DFT results

We ran HISS + one-dimensional multiphonon theory with HSE06 coupling on magnesium incorporated on the hafnium sublattice ($\mathrm{Mg_{Hf}}$) in m-hafnium oxide (overall spin moment 0 μB when the defect charge is 0, 1 μB when it is -1) (remark: one charge is never the lowest (negative U); the carrier changes its orbital on the way; one vibration describes it poorly; the host also self-traps holes; other routes probably dominate; such values missed their lab check badly, and real capture can be far faster) and found that its hole capture cross section by direct multiphonon emission at 300 K for the defect in charge state -1 is 2.2e-23 cm².
We ran r²SCAN + T-matrix and Boltzmann transport on P on Al's site in α-Al2O3 (R-3c) (neutral, 1e20 defects/cm³, averaged over directions) (remark: this method missed its lab check) and found that its lattice thermal conductivity at 300 K with defect scattering from the mass difference only is 39.4 W/(m K) and its lattice thermal conductivity at 300 K with defect scattering from force-constant changes only is 31.8 W/(m K).